Computed values

Compound; Space group; Case; Functional; G0W0 quasiparticle energy of the lowest unoccupied d level measured from EC (r2SCAN start) [eV]
Cr1 K1 O3 Zn1; R3m; start: r²SCAN; spin-polarised G0W0 from r2SCAN; 0.35
RbPdCrF6; F-43m; start: r²SCAN; spin-polarised G0W0 from r2SCAN; 0.00
LaCuO3; R-3c; start: r²SCAN; spin-polarised G0W0 from r2SCAN; 0.00